{"compound": "TiZr2Al", "space_group": "I4/mmm", "method": "DFT-PBEsol", "resistivity times mean free path, ρλ (mean over directions) [10⁻¹⁶ Ω m²]": 11.18, "resistivity times mean free path, ρλ (in the basal plane) [10⁻¹⁶ Ω m²]": 9.209, "resistivity times mean free path, ρλ (along c) [10⁻¹⁶ Ω m²]": 19.50, "Poisson's ratio (Hill average)": 0.282, "longitudinal speed of sound in a polycrystal [km/s]": 5.698, "transverse speed of sound in a polycrystal [km/s]": 3.141}
{"compound": "Ag2CuAl", "space_group": "P4mm", "method": "DFT-PBEsol", "resistivity times mean free path, ρλ (mean over directions) [10⁻¹⁶ Ω m²]": 9.535, "resistivity times mean free path, ρλ (in the basal plane) [10⁻¹⁶ Ω m²]": 9.102, "resistivity times mean free path, ρλ (along c) [10⁻¹⁶ Ω m²]": 10.54, "Poisson's ratio (Hill average)": 0.367, "longitudinal speed of sound in a polycrystal [km/s]": 4.504, "transverse speed of sound in a polycrystal [km/s]": 2.066}
{"compound": "CaYSn2", "space_group": "P4/mmm", "method": "DFT-PBEsol", "resistivity times mean free path, ρλ (mean over directions) [10⁻¹⁶ Ω m²]": 11.92, "resistivity times mean free path, ρλ (in the basal plane) [10⁻¹⁶ Ω m²]": 10.37, "resistivity times mean free path, ρλ (along c) [10⁻¹⁶ Ω m²]": 17.04, "Poisson's ratio (Hill average)": 0.287, "longitudinal speed of sound in a polycrystal [km/s]": 3.930, "transverse speed of sound in a polycrystal [km/s]": 2.146}
{"compound": "ZnPdCuSn", "space_group": "I-4m2", "method": "DFT-PBEsol", "resistivity times mean free path, ρλ (mean over directions) [10⁻¹⁶ Ω m²]": 14.06, "resistivity times mean free path, ρλ (in the basal plane) [10⁻¹⁶ Ω m²]": 11.74, "resistivity times mean free path, ρλ (along c) [10⁻¹⁶ Ω m²]": 23.29, "Poisson's ratio (Hill average)": 0.375, "longitudinal speed of sound in a polycrystal [km/s]": 4.257, "transverse speed of sound in a polycrystal [km/s]": 1.902}
{"compound": "MgPt2Al", "space_group": "I4/mmm", "method": "DFT-PBEsol", "resistivity times mean free path, ρλ (mean over directions) [10⁻¹⁶ Ω m²]": 11.82, "resistivity times mean free path, ρλ (in the basal plane) [10⁻¹⁶ Ω m²]": 17.91, "resistivity times mean free path, ρλ (along c) [10⁻¹⁶ Ω m²]": 7.034, "Poisson's ratio (Hill average)": 0.327, "longitudinal speed of sound in a polycrystal [km/s]": 4.593, "transverse speed of sound in a polycrystal [km/s]": 2.331}
{"compound": "Mo2RhNi", "space_group": "P4/mmm", "method": "DFT-PBEsol", "resistivity times mean free path, ρλ (mean over directions) [10⁻¹⁶ Ω m²]": 8.360, "resistivity times mean free path, ρλ (in the basal plane) [10⁻¹⁶ Ω m²]": 7.802, "resistivity times mean free path, ρλ (along c) [10⁻¹⁶ Ω m²]": 9.757, "Poisson's ratio (Hill average)": 0.305, "longitudinal speed of sound in a polycrystal [km/s]": 6.404, "transverse speed of sound in a polycrystal [km/s]": 3.391}
{"compound": "HfZrGe2", "space_group": "R-3m", "method": "DFT-PBEsol", "resistivity times mean free path, ρλ (mean over directions) [10⁻¹⁶ Ω m²]": 35.63, "resistivity times mean free path, ρλ (in the basal plane) [10⁻¹⁶ Ω m²]": 37.00, "resistivity times mean free path, ρλ (along c) [10⁻¹⁶ Ω m²]": 33.19, "Poisson's ratio (Hill average)": 0.319, "longitudinal speed of sound in a polycrystal [km/s]": 4.636, "transverse speed of sound in a polycrystal [km/s]": 2.392}
{"compound": "MgLa3O", "space_group": "Pm-3m", "method": "DFT-PBEsol", "resistivity times mean free path, ρλ (mean over directions) [10⁻¹⁶ Ω m²]": 12.31, "Poisson's ratio (Hill average)": 0.264, "longitudinal speed of sound in a polycrystal [km/s]": 4.252, "transverse speed of sound in a polycrystal [km/s]": 2.407, "elastic Debye temperature [K]": 270.1}